Calculated properties

At the r²SCAN+rVV10 level, Al6CaH12O28S4 (R-3m) shows a rms displacement along one axis at 298 K (Ca) of 0.118 Å, a rms displacement along one axis at 298 K (Al) of 0.070 Å, a rms displacement along one axis at 298 K (H) of 0.152 Å, a rms displacement along one axis at 298 K (S) of 0.069 Å and a rms displacement along one axis at 298 K (O) of 0.086 Å. According to r²SCAN, Ba2Ti4O9F2 (C2/m) has a rms displacement along one axis at 298 K (Ba) of 0.083 Å, a rms displacement along one axis at 298 K (Ti) of 0.069 Å, a rms displacement along one axis at 298 K (O) of 0.080 Å and a rms displacement along one axis at 298 K (F) of 0.092 Å. At the r²SCAN+rVV10 level, ordered Hg0.75Cd0.25S (I-42m) shows a rms displacement along one axis at 298 K (Hg) of 0.199 Å, a rms displacement along one axis at 298 K (Cd) of 0.149 Å and a rms displacement along one axis at 298 K (S) of 0.140 Å. According to r²SCAN, alpha-AsMn has a rms displacement along one axis at 298 K (Mn) of 0.089 Å and a rms displacement along one axis at 298 K (As) of 0.085 Å. According to r²SCAN, famatinite Cu3S4Sb has a rms displacement along one axis at 298 K (Cu) of 0.124 Å, a rms displacement along one axis at 298 K (Sb) of 0.091 Å and a rms displacement along one axis at 298 K (S) of 0.100 Å. At the r²SCAN level, FeH8Mg2Sr (P-3m1) shows a rms displacement along one axis at 298 K (Sr) of 0.093 Å, a rms displacement along one axis at 298 K (Mg) of 0.089 Å, a rms displacement along one axis at 298 K (Fe) of 0.069 Å and a rms displacement along one axis at 298 K (H) of 0.153 Å. At the r²SCAN level, CrBe12 (I4/mmm) shows a rms displacement along one axis at 298 K (Cr) of 0.060 Å and a rms displacement along one axis at 298 K (Be) of 0.075 Å. According to r²SCAN+U, F6Mg2Ni (P42/mnm) has a rms displacement along one axis at 298 K (Mg) of 0.076 Å, a rms displacement along one axis at 298 K (Ni) of 0.071 Å and a rms displacement along one axis at 298 K (F) of 0.093 Å. According to r²SCAN, Al2Cs3F9 (P63/mmc) has a rms displacement along one axis at 298 K (Cs) of 0.144 Å, a rms displacement along one axis at 298 K (Al) of 0.116 Å and a rms displacement along one axis at 298 K (F) of 0.139 Å. According to r²SCAN, BiRuSe (P21/c) has a rms displacement along one axis at 298 K (Bi) of 0.066 Å, a rms displacement along one axis at 298 K (Ru) of 0.058 Å and a rms displacement along one axis at 298 K (Se) of 0.066 Å. According to r²SCAN, CuZrTiO5 (P212121) has a rms displacement along one axis at 298 K (Cu) of 0.081 Å, a rms displacement along one axis at 298 K (Zr) of 0.071 Å, a rms displacement along one axis at 298 K (Ti) of 0.068 Å and a rms displacement along one axis at 298 K (O) of 0.086 Å. At the r²SCAN+U level, F4MnRb2 (I4/mmm) shows a rms displacement along one axis at 298 K (Rb) of 0.127 Å, a rms displacement along one axis at 298 K (Mn) of 0.093 Å and a rms displacement along one axis at 298 K (F) of 0.137 Å.